Zn2ZrSc (space group #123), (110) surface plane, 6.9 Å film; DFT-HSE06; work function Φ: 3.9 eV
Bi4Ti (space group #15), (001) surface plane, 6.8 Å film; DFT-PBEsol (remark: doubtful: the cells may differ in a second way, such as a distortion that only some of them made, so their differences needn't come from the stated change); work function Φ: 4.3 eV
Pt3PdGe2 (space group #26), (110) surface plane, 9.9 Å film; HISS; work function Φ: 4.9 eV
PtCo2Fe, (100)-oriented film, about 7 Å thick, with Mn for the outermost Fe; DFT-r2SCAN; work function Φ: 4.6 eV
VO2 (space group #87), (100) surface plane, 15.0 Å film; DFT (LDA); work function Φ: 5.8 eV; vs measured: VO2 (P21/c): work function 4.81 eV
SnW2TaS8, isolated sheet; DFT-PBEsol; work function Φ: 5.8 eV
Mg4Pt5Al (space group P4/mmm), (101) surface, 8.6 Å film; DFT-r2SCAN; work function Φ: 4.1 eV
MoW3C4, (100)-oriented film, about 7 Å thick ({11-20} on the underlying hexagonal axes), with Nb for the outermost Mo; DFT-PBEsol; work function Φ: 4.5 eV
CuAg4 (space group #129), (101) surface plane, 11.3 Å film; DFT-PBEsol; work function Φ: 4.4 eV
PtScMg (space group #62), (001) surface plane, 12.4 Å film; v2-sregTM; work function Φ: 3.5 eV
Au4MgCa2Sr (space group #166), (10-10) surface plane, 4.3 Å film; DFT-PBEsol; work function Φ: 2.6 eV
HgPd (space group #198), (001) surface plane, 5.2 Å film; DFT-PBEsol; work function Φ: 4.6 eV
Hf2Se, (0001)-oriented film, about 12 Å thick; HSEsol (remark: doubtful: this k-mesh is coarse for a metal); work function Φ: 4.3 eV
hcp Sn, (11-20) surface plane, 11.8 Å film; vdW-DF2; work function Φ: 4.4 eV; vs measured: Sn (I41/amd): work function 4.43 eV (contact potential difference)
Pd2Pt3 (space group #139), (110) surface plane, 3.9 Å film; rev-vdW-DF2; work function Φ: 5.7 eV
Ta2Pd (space group P4/nmm), (100) surface, 8.2 Å film; MS1; work function Φ: 3.9 eV